First-principles data

Compound; System; Method; Remark; Result
near-interface O vacancy in HfO₂/Si(001); in amorphous HfO₂, 6.5 Å from interface 1 (HfO₂ on the top Si(001) surface), site bonded to 3 Hf; HISS; "one site in one model; one charge is only metastable; the same calculation in HSE06 missed its lab check"; transition level above valence band of Si (+1/0) 1.61 eV
complex of a regular Si–Si bond and added Cl close to the Si(001)–SiO₂ interface (structural model 2); at a depth of 1.9 Å in the Si from interface 1; TASK; "one site in one model; the passivant doesn't stay bonded at the defect; the defect moves or rebonds away from this site; includes a wider rearrangement of the stack; the same calculation in HSE06 missed its lab check"; transition level above valence band of Si (+1/-1) 0.26 eV
a Si dangling bond (backed by three Si) near the interface of La-doped HfO2/SiO2 on Si(001); 0.7 Å into the Si from interface 4, the lower (001) face of Si against SiO2; HSE06; "one site in one model; this method failed its lab check"; "transition level above valence band of Si (0/-1) 1.04 eV; transition level below conduction band of Si (0/-1) 0.08 eV; transition level above valence band of amorphous HfO2 (0/-1) 3.79 eV; transition level below conduction band of amorphous HfO2 (0/-1) 1.76 eV; transition level above valence band of amorphous SiO2 (0/-1) 4.74 eV; transition level below conduction band of amorphous SiO2 (0/-1) 2.73 eV"
single Si vacancy in the near-interface region of Si₃N₄ on (001)-oriented Si; Δz = 3.8 Å into Si from interface 2, site with coordination 4 (all Si); r²SCAN; "one site in one model; one charge is only metastable; includes a wider rearrangement of the stack; the same calculation in HSE06 missed its lab check"; transition level above valence band of Si (-1/-2) 1.02 eV
H interstitial near the interfaces of a Hf₀.₅Zr₀.₅O₂/SiO₂/Si(001) gate stack; 1.4 Å into the amorphous Hf0.5Zr0.5O2 from interface 3, the second interface of SiO2 with Hf0.5Zr0.5O2, bonded to 1 O at charge +1, bonded to 2 Hf + 1 Zr at charge -1; HSE06; "one site in one model; includes a wider rearrangement of the stack; its depth differs with its charge; this method missed its lab check"; "transition level above valence band of Si (+1/-1) 0.58 eV; transition level below conduction band of Si (+1/-1) 0.54 eV; transition level above valence band of amorphous Hf0.5Zr0.5O2 (+1/-1) 3.85 eV; transition level below conduction band of amorphous Hf0.5Zr0.5O2 (+1/-1) 1.46 eV; transition level above valence band of amorphous SiO2 (+1/-1) 4.44 eV; transition level below conduction band of amorphous SiO2 (+1/-1) 3.03 eV"
a regular Si-Si bond near the interface of Si4O5N2 on Si(001); 1.0 Å into the Si from interface 1, at a site bonded to 1 O + 3 Si; HISS; "one site in one model; one charge is only metastable; the same calculation in HSE06 missed its lab check"; transition level above valence band of Si (+2/0) -0.54 eV
near-interface N vacancy in Si₂N₂O/Si(001); at a depth of 4.6 Å in amorphous Si₂N₂O from interface 2, 3-fold coordinated by Si; HSE06; "one site in one model; a metastable level; this method missed its lab check"; "transition level above valence band of Si (0/-1) 0.83 eV; transition level below conduction band of Si (0/-1) 0.29 eV; transition level above valence band of amorphous Si2N2O (0/-1) 2.45 eV; transition level below conduction band of amorphous Si2N2O (0/-1) 2.55 eV"